Calculated properties

## Zr4Re3 (P6/mmm, no. 191)
r²SCAN results
volume: 19.1 Å3/atom

## Hf2Ge (I4/mcm, no. 140)
GGA-PBEsol results
volume: 18.8 Å3/atom